Simulation summary

Crystal, Space group, System, Method, Remark, Result
Ru, #194, "ordered alloy with Sb on 1 of 16 Ru sites, cell formula Ru15Sb, SG P-6m2, charge 0, tensile axis [0001], other σ_ij = 0", RPBE, -, Cauchy stress at 1% tensile strain 4.22 GPa; Cauchy stress at 2.5% tensile strain 10.1 GPa; Cauchy stress at 5% tensile strain 18.6 GPa; Cauchy stress at 7.5% tensile strain 25.1 GPa; Cauchy stress at 8.8% tensile strain 27.4 GPa; Cauchy stress at 10% tensile strain 29.2 GPa
VN, Fm-3m, "in tension along [110], other stresses relaxed", PBEsol, "in r2SCAN the structure is unstable, or nearly so, even before it's strained", Cauchy stress at 1% tensile strain 4.00 GPa; Cauchy stress at 2.5% tensile strain 9.36 GPa; Cauchy stress at 5% tensile strain 16.5 GPa; Cauchy stress at 7.5% tensile strain 20.4 GPa; Cauchy stress at 10% tensile strain 23.5 GPa; Cauchy stress at 12.5% tensile strain 28.7 GPa
Ge3 N4, #176, "structure type β-Si3N4, tensile axis ∥ [2-1-10], other σ_ij = 0", PBEsol, "past the peak, where the crystal may have given way", Cauchy stress at 17.2% tensile strain 27.6 GPa
C1 Si1, #216, "uniaxial tension along [100] superimposed on a constant hydrostatic pressure of 8 GPa, other stress components relaxed, stress and strain relative to the hydrostatic state", RPBE, -, Cauchy stress at 15% tensile strain 55.2 GPa; Cauchy stress at 17.5% tensile strain 63.9 GPa; Cauchy stress at 20% tensile strain 72.1 GPa; Cauchy stress at 22.5% tensile strain 79.7 GPa; Cauchy stress at 25% tensile strain 86.4 GPa; Cauchy stress at 27.5% tensile strain 92.0 GPa
Au, Fm-3m, "in tension along [111], other stresses relaxed", RPBE, past the first instability in r2SCAN, Cauchy stress at 5% tensile strain 2.91 GPa
Be1 O1, #186, "wurtzite, uniaxial tension along [2-1-10], all other stress components relaxed", PBEsol, past the first instability in r2SCAN, Cauchy stress at 22.5% tensile strain 43.5 GPa; Cauchy stress at 25% tensile strain 44.1 GPa; Cauchy stress at 27.5% tensile strain 44.1 GPa; Cauchy stress at 30% tensile strain 43.6 GPa; Cauchy stress at 32.5% tensile strain 41.1 GPa
Co1 Si1, #198, "B20 structure, [111] uniaxial tensile loading, lateral stresses relaxed to zero", RPBE, -, Cauchy stress at 30% tensile strain 26.9 GPa
Ge, #227, "ordered alloy with Si on 1 of 32 Ge sites, cell formula Ge31Si, SG I-43m, charge 0, tensile axis [111], other σ_ij = 0", r2SCAN, -, Cauchy stress at 1% tensile strain 1.49 GPa; Cauchy stress at 2.5% tensile strain 3.75 GPa; Cauchy stress at 5% tensile strain 6.97 GPa; Cauchy stress at 7.5% tensile strain 9.51 GPa; Cauchy stress at 10% tensile strain 11.8 GPa; Cauchy stress at 12.5% tensile strain 13.5 GPa
MgF2, P42/mnm, "rutile-type structure, in tension along [100], other stresses relaxed", PBEsol, -, Cauchy stress at 30% tensile strain 14.7 GPa
ScN, Fm-3m, "in tension along [111], other stresses relaxed", PBEsol, past the first instability in r2SCAN, Cauchy stress at 40% tensile strain 88.0 GPa; Cauchy stress at 42.5% tensile strain 87.7 GPa; Cauchy stress at 45% tensile strain 87.3 GPa; Cauchy stress at 47.5% tensile strain 85.9 GPa
Ag3 Sn1, #59, "D0a, axes ordered b < c < a, [100] tension with all other stress components relaxed to zero", PBEsol, -, Cauchy stress at 1% tensile strain 0.73 GPa; Cauchy stress at 2.5% tensile strain 1.63 GPa; Cauchy stress at 5% tensile strain 2.66 GPa; Cauchy stress at 7.5% tensile strain 2.99 GPa; Cauchy stress at 8.8% tensile strain 3.11 GPa; Cauchy stress at 9.4% tensile strain 3.16 GPa
Mo, #229, "ordered alloy with Bi on 1 of 16 Mo sites, Mo15Bi cell in Pm-3m, no net charge, uniaxial-stress tension in [100], other stress components zero", RPBE, -, Cauchy stress at 1% tensile strain 2.65 GPa; Cauchy stress at 2.5% tensile strain 6.27 GPa; Cauchy stress at 5% tensile strain 11.4 GPa; Cauchy stress at 7.5% tensile strain 15.4 GPa; Cauchy stress at 10% tensile strain 17.8 GPa; Cauchy stress at 12.5% tensile strain 18.8 GPa